r2SCAN+rVV10 predicts that adsorbed Mo cluster of size n = 5 on Cu(111) (adsorbed without reacting with the surface) (remark: this method missed its lab check) has an energy of the heaped or upright form less the flat-lying form of 0.29 eV. RPBE predicts that adsorbed Au cluster of size n = 3 on Pt(111) (adsorbed without reacting with the surface) (remark: the same calculation in r2SCAN+rVV10 missed its lab check) has an energy of the heaped or upright form less the flat-lying form of 0.26 eV. r2SCAN+rVV10 predicts that Ti_5 cluster on the clean GaN(10-10) surface (adsorbed without reacting with the surface) (remark: this method missed its lab check; rests on an intact structure that is metastable against reacting with the surface; the flat form isn't level) has an energy of the heaped or upright form less the flat-lying form of 0.41 eV. r2SCAN+rVV10 predicts that adsorbed Au cluster of size n = 3 on Mo(110) (adsorbed without reacting with the surface) (remark: this method missed its lab check) has an energy of the heaped or upright form less the flat-lying form of 1.35 eV. PBEsol gives an adsorbed W6 cluster on the basal plane of monolayer 1T-HfS2 (adsorbed without reacting with the surface) (remark: the same calculation in r2SCAN+rVV10 missed its lab check; rests on an intact structure that is metastable against reacting with the surface; the flat form isn't level) an energy of the heaped or upright form less the flat-lying form of -2.93 eV. HSE06+D3(BJ)//r2SCAN+rVV10 predicts that a cluster of 6 Ti atoms on the bare (0001) surface of α-Al2O3 (adsorbed without reacting with the surface) (remark: the same calculation in r2SCAN+rVV10 missed its lab check; the program warned about an electronic state; the flat form isn't level) has an energy of the heaped or upright form less the flat-lying form of 0.03 eV. r2SCAN+rVV10 predicts that a 3-atom Sb cluster on Si(111), with one CH3 on each top Si atom (unreacted with the surface) (remark: this method missed its lab check; may include a change of the surface itself) has an energy of the heaped or upright form less the flat-lying form of 0.09 eV. HSE06+D3(BJ)//r2SCAN+rVV10 predicts that 6-atom W nanocluster on adsorbate-free beta-Si3N4(0001) (adsorbed without reacting with the surface) (remark: the same calculation in r2SCAN+rVV10 missed its lab check; rests on an intact structure that is metastable against reacting with the surface; the program warned about an electronic state; the surface is metastable, as it has a lower form; the flat form isn't level) has an energy of the heaped or upright form less the flat-lying form of -0.65 eV. PBEsol predicts that Pt_4 on Ru(0001)-(2×2)-O (0.25 ML, hcp sites) (adsorbed without reacting with the surface) (remark: the same calculation in r2SCAN+rVV10 missed its lab check; a larger cell may hold a lower, longer shape; rests on an intact structure that is metastable against reacting with the surface) has an energy of the heaped or upright form less the flat-lying form of 0.44 eV. rev-vdW-DF2 gives a 3-atom Bi cluster on bare AlN(10-10) (unreacted with the surface) (remark: the same calculation in r2SCAN+rVV10 missed its lab check) an energy of the heaped or upright form less the flat-lying form of 1.32 eV. r2SCAN+rVV10 gives Rh_2 cluster on the clean NiAl(110) surface (adsorbed without reacting with the surface) (remark: this method missed its lab check) an energy of the heaped or upright form less the flat-lying form of 2.89 eV. HSE06+D3(BJ)//r2SCAN+rVV10 predicts that Ir_6 on α-cristobalite SiO2(101) with 4.9 F/nm² (adsorbed without reacting with the surface) (remark: the same calculation in r2SCAN+rVV10 missed its lab check; rests on an intact structure that is metastable against reacting with the surface; the program warned about an electronic state; the flat form isn't level) has an energy of the heaped or upright form less the flat-lying form of -1.31 eV. PBEsol gives adsorbed Co cluster of size n = 4 on Rh(111) (adsorbed without reacting with the surface) (remark: the same calculation in r2SCAN+rVV10 missed its lab check) an energy of the heaped or upright form less the flat-lying form of 1.00 eV. RPBE predicts that a 3-atom Cu cluster on bare TiN(100) (unreacted with the surface) (remark: the same calculation in r2SCAN+rVV10 missed its lab check) has an energy of the heaped or upright form less the flat-lying form of -0.10 eV. r2SCAN+rVV10 predicts that Ir_6 cluster on monolayer MoS2 (adsorbed without reacting with the surface) (remark: this method missed its lab check) has an energy of the heaped or upright form less the flat-lying form of -0.83 eV. rev-vdW-DF2 predicts that a 2-atom Co cluster on monolayer MoSe2 (unreacted with the surface) (remark: the same calculation in r2SCAN+rVV10 missed its lab check; an atom lies within the surface; rests on an intact structure that is metastable against reacting with the surface; the flat form isn't level) has an energy of the heaped or upright form less the flat-lying form of 0.66 eV. RPBE predicts that Sb_4 on clean tetragonal W2N(001) (β-Mo2N structure) (adsorbed without reacting with the surface) (remark: the same calculation in r2SCAN+rVV10 missed its lab check; the surface is metastable, as it has a lower form) has an energy of the heaped or upright form less the flat-lying form of 2.51 eV. RPBE predicts that a 5-atom Cu cluster on θ-TaN(0001) terminated by one monolayer of NH in the next N positions (adsorbed without reacting with the surface) (remark: the same calculation in r2SCAN+rVV10 missed its lab check; a lower flat form between the capping groups may have been missed; an idealized termination) has an energy of the heaped or upright form less the flat-lying form of -0.78 eV. PBEsol predicts that Fe_3 on clean monoclinic HfO2(-111) (adsorbed without reacting with the surface) (remark: the same calculation in r2SCAN+rVV10 missed its lab check) has an energy of the heaped or upright form less the flat-lying form of 0.59 eV. HSE06+D3(BJ)//r2SCAN+rVV10 predicts that a 6-atom Pt nanocluster on the clean (10-10) face of wurtzite-type ZnO (adsorbed without reacting with the surface) (remark: the same calculation in r2SCAN+rVV10 missed its lab check; rests on an intact structure that is metastable against reacting with the surface; the program warned about an electronic state) has an energy of the heaped or upright form less the flat-lying form of -0.65 eV. RPBE predicts that adsorbed Sn cluster of size n = 5 on W(110) (adsorbed without reacting with the surface) (remark: the same calculation in r2SCAN+rVV10 missed its lab check) has an energy of the heaped or upright form less the flat-lying form of 1.20 eV. r2SCAN+rVV10 predicts that Cu_3 cluster on the clean TaC(100) surface (adsorbed without reacting with the surface) (remark: this method missed its lab check) has an energy of the heaped or upright form less the flat-lying form of 0.63 eV. RPBE predicts that a 4-atom Au cluster on bare W-terminated WC(0001) (adsorbed without reacting with the surface) (remark: the same calculation in r2SCAN+rVV10 missed its lab check; a larger cell may hold a lower, longer shape) has an energy of the heaped or upright form less the flat-lying form of 0.27 eV. r2SCAN+rVV10 gives adsorbed Ir cluster of size n = 6 on Co(0001) (adsorbed without reacting with the surface) (remark: this method missed its lab check; a larger cell may hold a lower, longer shape) an energy of the heaped or upright form less the flat-lying form of 1.52 eV. HSE06+D3(BJ)//r2SCAN+rVV10 predicts that a 4-atom Al cluster on the bare, p(2×2)-reconstructed Ge(100) surface with buckled dimers (adsorbed without reacting with the surface) (remark: the same calculation in r2SCAN+rVV10 missed its lab check; an atom lies within the surface) has an energy of the heaped or upright form less the flat-lying form of 0.79 eV. r2SCAN+rVV10 predicts that adsorbed In cluster of size n = 3 on Al(111) (adsorbed without reacting with the surface) (remark: this method missed its lab check) has an energy of the heaped or upright form less the flat-lying form of 0.81 eV. RPBE gives a 4-atom Ti cluster on Ti(0001) (unreacted with the surface) (remark: the same calculation in r2SCAN+rVV10 missed its lab check; the slab's magnetism may be an artefact) an energy of the heaped or upright form less the flat-lying form of 1.92 eV. HSE06+D3(BJ)//r2SCAN+rVV10 predicts that a 6-atom Sb cluster on monolayer WSe2 (unreacted with the surface) (remark: the same calculation in r2SCAN+rVV10 missed its lab check; the flat form isn't level) has an energy of the heaped or upright form less the flat-lying form of -1.85 eV. RPBE predicts that 4-atom Pd nanocluster on adsorbate-free beta-Mo2N(001) (adsorbed without reacting with the surface) (remark: the same calculation in r2SCAN+rVV10 missed its lab check) has an energy of the heaped or upright form less the flat-lying form of 1.91 eV. r2SCAN+rVV10 predicts that a 4-atom Rh cluster on monolayer WS2 (unreacted with the surface) (remark: this method missed its lab check) has an energy of the heaped or upright form less the flat-lying form of -0.70 eV. PBEsol predicts that Sb6 cluster adsorbed on graphene (adsorbed without reacting with the surface) (remark: the same calculation in r2SCAN+rVV10 missed its lab check; the flat form isn't level) has an energy of the heaped or upright form less the flat-lying form of -1.98 eV. PBEsol gives a 3-atom Cu cluster on monolayer 1T-SnS2 (unreacted with the surface) (remark: the same calculation in r2SCAN+rVV10 missed its lab check; a much lower form may have been missed; rests on an intact structure that is metastable against reacting with the surface) an energy of the heaped or upright form less the flat-lying form of -0.47 eV.